Within r2SCAN, Sc2(SeO3)3 in P63/m is found to have a Bader volume averaged over Sc sites of 8.6 Å^3, a Bader volume averaged over Se sites of 18.2 Å^3 and a Bader volume averaged over O sites of 16.3 Å^3.